Er2Ti2O5S2 (I4/mmm) was studied in r²SCAN, where its electron occupation of the 3p subshell per sulfur atom equals 4.7 and its mean energy of the filled sulfur 3p states measured from the valence band edge equals -1.83 eV.
C6H4N2S2 (P212121) was studied in r2SCAN+rVV10, where its electron occupation of the 3p subshell per sulfur atom equals 3.8 and its mean energy of the filled sulfur 3p states measured from the valence band edge equals -3.79 eV.
Ca4BiAs2 (I-42d) was studied in r2SCAN+rVV10, where its electron occupation of the 4p subshell per arsenic atom equals 4.8 and its centroid of the occupied As 4p PDOS (E_F = 0) equals -1.34 eV.
Ir2HfGa (I4/mmm) was studied in r²SCAN, where its electron occupation of the 5d subshell per iridium atom equals 8.0, its centroid of the occupied Ir 5d PDOS (E_F = 0) equals -3.14 eV, its electron occupation of the 5d subshell per hafnium atom equals 3.0, its centroid of the occupied Hf 5d PDOS (E_F = 0) equals -3.63 eV, its electron occupation of the 4s subshell per gallium atom equals 1.1 and its centroid of the occupied Ga 4s PDOS (E_F = 0) equals -7.73 eV.
Ge2MoF8 (P-1) was studied in r2SCAN+U+rVV10, where its electron occupation of the 4s subshell per germanium atom equals 1.7, its mean energy of the filled germanium 4s states measured from the valence band edge equals -4.14 eV, its electron occupation of the 4p subshell per germanium atom equals 0.9, its mean energy of the filled germanium 4p states measured from the valence band edge equals -4.00 eV, its electron occupation of the 4d subshell per molybdenum atom equals 3.4 and its mean energy of the filled molybdenum 4d states measured from the valence band edge equals -3.91 eV.
Within r2SCAN+rVV10, KBBr4 (Pmn21) is found to have an electron occupation of the 3p subshell per potassium atom of 6.0, a mean energy of the filled potassium 3p states measured from the valence band edge of -12.20 eV, an electron occupation of the 2p subshell per boron atom of 2.2, an electron occupation of the 4p subshell per bromine atom of 5.3 and a mean energy of the filled bromine 4p states measured from the valence band edge of -1.61 eV.
Within r²SCAN, AcPdGa (P-6m2) is found to have an electron occupation of the 6d subshell per actinium atom of 2.0, a centroid of the occupied Ac 6d PDOS (E_F = 0) of -2.62 eV, an electron occupation of the 5f subshell per actinium atom of 0.4, a centroid of the occupied Ac 5f PDOS (E_F = 0) of -2.44 eV, an electron occupation of the 4d subshell per palladium atom of 9.2 and a centroid of the occupied Pd 4d PDOS (E_F = 0) of -3.20 eV.
Within r²SCAN, CdCr2SeS3 (Imm2) is found to have an electron occupation of the 3p subshell per sulfur atom of 4.8 and a mean energy of the filled sulfur 3p states measured from the valence band edge of -2.86 eV.